{"formula": "Sn2AgCu5Sb2", "sg": "Pm, No. 6", "xc": "DFT (PBEsol)", "bulk modulus K [GPa]": 98}
{"formula": "ZnIr4Ca2Si3", "sg": "P-4m2, No. 115", "case": "As substitutional on Si (As(Si)) (4-fold site), 1 in 9", "xc": "DFT (LDA)", "density of states N(E) averaged over approximately EF ± 0.4 eV [states/eV per atom]": 0.367}